DFT results

## tetragonal CaOsB (P4/nmm)
DFT-PBEsol results
average volume per atom: 21.1 Å3/atom